Simulation summary

## YNi2Al3 (space group P6/mmm), (11-20) surface, ending in Y3Ni2Al over 2 Al and, on the other side, ending in 2 Al over Al
r2SCAN results
average surface energy: 1.77 J/m²
azimuthally averaged mean surface stress (tensile > 0): 1.2 N/m

## SrBi3 (100) surface (space group Pm-3m), SrBi-terminated, with 2 Bi beneath and, on the other side, terminated by 2 Bi, with SrBi beneath
r²SCAN+rVV10 results
average surface energy: 0.64 J/m²
azimuthally averaged mean surface stress (tensile > 0): 1.3 N/m

## YTiGe (101) surface (space group I4/mmm), Ge-terminated, with Ti beneath and, on the other side, Y-terminated, with Ti beneath
r2SCAN results
average surface energy: 1.78 J/m²
azimuthally averaged mean surface stress (tensile > 0): 1.3 N/m

## TiCrP (11-21) surface (space group P-62m), terminated by 2 P, with 2 Ti beneath and, on the other side, CrP-terminated, with Ti beneath
r2SCAN results
average surface energy: 1.94 J/m²
azimuthally averaged mean surface stress (tensile > 0): -0.3 N/m